Calculated properties

Q: What does RPA@r2SCAN give for orthorhombic Mg2LiCuV2O8 in Amm2?
A: The energy of mixing from MgCuVO4 and MgLiVO4 in the Cmcm structure is 4.319 meV/atom.